- non-crystalline In–Ga–Zn oxide with [In]:[Ga]:[Zn] = 2:1:1, O atom (bonded to 3 In; 3.00 Å from the defect) at an O vacancy (charge +2; the missing O was bonded to 2 In, 1 Ga and 1 Zn; nearest metals In at 2.1 Å, Zn at 2.4 Å, Ga at 2.4 Å, In at 2.7 Å and In at 3.5 Å): r2SCAN meta-GGA (remark: such values missed their lab check; a learned potential made the glass; the structure isn't a minimum in HSE06) ¹⁷O quadrupole coupling C_Q (eQV_zz/h) 4.68 MHz, electric field gradient asymmetry parameter 0.24
- a-InGaZnO4 (low density, 5.24 g/cc), O atom (bonded to 2 In and 1 Zn; 3.15 Å from the defect) at an O vacancy (charge 0; the missing O was bonded to 1 In and 2 Zn; nearest metals Zn at 1.6 Å, In at 1.8 Å, Zn at 2.1 Å, Zn at 3.8 Å and In at 4.0 Å): HSE06 on r2SCAN geometries (remark: such values missed their lab check; a learned potential made the glass) ¹⁷O quadrupole coupling C_Q (eQV_zz/h) 6.64 MHz
- non-crystalline In–Ga–Zn oxide with [In]:[Ga]:[Zn] = 4:2:3, O atom (bonded to 1 In, 1 Ga and 1 Zn at 1.80 to 2.14 Å), undefected host, quenched structure no. 6: HSE06 on r2SCAN geometries (remark: such values missed their lab check; a learned potential made the glass) ¹⁷O quadrupole coupling C_Q (eQV_zz/h) 4.23 MHz
- amorphous In-Ga-Zn oxide (In:Ga:Zn = 5:1:3), O atom (bonded to 3 In and 1 Zn; 2.51 Å from the defect) at interstitial H (charge -1; as a hydroxyl; nearest metals Zn at 2.5 Å, Zn at 2.6 Å, Zn at 2.6 Å, In at 2.9 Å and In at 2.9 Å): HSE06 on r2SCAN geometries (remark: such values missed their lab check; a learned potential made the glass; metals trap two of the electrons, and in HSE06 such forms are almost never as stable as charge +1; includes a lasting rearrangement of the glass) ¹⁷O quadrupole coupling C_Q (eQV_zz/h) 1.87 MHz
- non-crystalline In–Ga–Zn oxide with [In]:[Ga]:[Zn] = 1:2:1, O atom (bonded to 2 In, 1 Ga and 1 Zn at 1.91 to 2.29 Å), undefected host, quenched structure no. 3: r2SCAN meta-GGA (remark: such values missed their lab check; a learned potential made the glass) ¹⁷O quadrupole coupling C_Q (eQV_zz/h) -3.96 MHz, electric field gradient asymmetry parameter 0.67
- non-crystalline In–Ga–Zn oxide with [In]:[Ga]:[Zn] = 4:1:1, O atom (bonded to 4 In; 3.21 Å from the defect) at interstitial H (charge +1; as a hydroxyl; nearest metals In at 2.6 Å, In at 2.6 Å, In at 2.7 Å, In at 3.2 Å and In at 3.5 Å): r2SCAN meta-GGA (remark: such values missed their lab check; a learned potential made the glass; the structure isn't a minimum in HSE06) ¹⁷O quadrupole coupling C_Q (eQV_zz/h) -1.83 MHz, electric field gradient asymmetry parameter 0.81
- non-crystalline In–Ga–Zn oxide with [In]:[Ga]:[Zn] = 1:1:2, O atom (bonded to 1 In, 1 Ga and 1 Zn; to 1 In, 1 Ga and 2 Zn without the defect; 2.91 Å from the defect) at interstitial H (charge -1; as a hydroxyl; nearest metals Zn at 2.3 Å, Zn at 2.5 Å, Zn at 2.6 Å, In at 2.9 Å and Zn at 2.9 Å): HSE06 on r2SCAN geometries (remark: such values missed their lab check; a learned potential made the glass; it may ionize in a larger cell; metals trap two of the electrons, and in HSE06 such forms are almost never as stable as charge +1; includes a lasting rearrangement of the glass; the sign means little, as η is near 1) ¹⁷O quadrupole coupling C_Q (eQV_zz/h) 4.12 MHz
- non-crystalline In–Ga–Zn oxide with [In]:[Ga]:[Zn] = 1:3:2, O atom (bonded to 3 In and 1 Ga; 3.41 Å from the defect) at interstitial H (charge -1; as H on metal; nearest metals Zn at 1.7 Å, In at 1.8 Å, Ga at 2.8 Å, In at 3.2 Å and Zn at 3.2 Å): r2SCAN meta-GGA (remark: such values missed their lab check; a learned potential made the glass; the structure isn't a minimum in HSE06; usually not the lowest form at this charge) ¹⁷O quadrupole coupling C_Q (eQV_zz/h) -2.11 MHz, electric field gradient asymmetry parameter 0.62